Simulation summary

Task: estimate the the study of a molecule's splitting in DFT (r2SCAN, on a path from the gas that only a learned potential relaxed) result for a half-Heusler ScRhTe(110) slab (remark: on (110)).
Answer: barrier to splitting gaseous H2 in r2SCAN 0 eV

Task: estimate the r²SCAN result for Ag<sub>16</sub>Hg<sub>7</sub>AlRuSi<sub>7</sub>O<sub>32</sub> (Cmm2, No. 35).
Answer: density 7.21 g/cm³, energy above competing phases 120 meV/atom and cohesive energy 4.07 eV/atom

Task: estimate the r2SCAN+rVV10 result for Sr<sub>2</sub>CuGa<sub>2</sub>As<sub>3</sub> (P-6m2, No. 187).
Answer: volume 23.5 Å³ per atom

Q: What does r²SCAN give for a Tl<sub>2</sub>Cd<sub>3</sub>ZnO<sub>4</sub>(BO<sub>3</sub>)<sub>2</sub>(201) slab (Pbam, No. 55) (remark: may be polar)?
A: The surface energy is 0.65 J/m².

Task: estimate the r²SCAN result for KTl3UO5 (Cm).
Answer: formation energy -1.98 eV per atom

Task: estimate the r²SCAN result for Cu<sub>6</sub>GeMoS<sub>8</sub> (F-43m, No. 216).
Answer: density 4.62 g/cm³, energy above competing phases 47 meV/atom and cohesive energy 3.98 eV/atom

Task: estimate the r²SCAN result for the (100) surface of Ge2Ta2O9 (C2/c).
Answer: surface energy 0.93 J/m²

Q: What does r²SCAN give for Ti<sub>6</sub>CN<sub>3</sub> (P2<sub>1</sub>/m, No. 11)?
A: The bulk modulus is 214 GPa.

Task: estimate the r²SCAN result for a Zr<sub>6</sub>AlGe(111) slab (Fm-3m, No. 225).
Answer: surface energy 1.66 J/m²

Task: estimate the r²SCAN result for Zr<sub>2</sub>SiAsSe<sub>2</sub> (P-4m2, No. 115).
Answer: volume 19.2 Å³ per atom

Q: What does r2SCAN+rVV10 give for the (321) surface of SrBeI4 (I41/amd)?
A: The surface energy is 0.24 J/m².

Q: What does HSE06 with spin-orbit coupling where it matters, averaged at 300 K, over all directions give for CuHg<sub>2</sub>AlTe<sub>4</sub> (Pmn2<sub>1</sub>, No. 31)?
A: The mean hole mass in HSE06 is 0.39 mₑ.